Simulation summary

crystal & symmetry & theory & volume [Å³ per atom] \\
\hline
Sr3NiSb2O9 & P-3m1 & MACE-MPA-0 (machine-learned potential) & 13.2 \\